Calculated properties

r2SCAN meta-GGA gives Mn-doped Σ13 (320)[001] symmetric tilt grain boundary in fcc Cu (areal solute density 1/0.69 nm⁻²) (remark: not checked against measurements) a surface segregation energy from a substitutional site in bulk Cu, solute at its most stable site on either fracture surface (negative if bound) of -0.24 eV.